Simulation summary

## diiron silicide in #164, (0001) slab
r2SCAN results
surface energy: 1.8 J/m²

## Cu<sub>2</sub>ZnSnSeS<sub>3</sub> in #1
r2SCAN results
energy of formation: -0.5 eV per atom

## Sc<sub>2</sub>V<sub>3</sub>O<sub>8</sub> in #12
r2SCAN results
largest atomic moment: 1.38 μB
magnetisation: 0.00 T
lead of parallel spins over the best other order: -15 meV per magnetic atom

## Rb<sub>2</sub>As<sub>3</sub> in #69
r2SCAN results
shear modulus: 7 GPa
Young's modulus: 19 GPa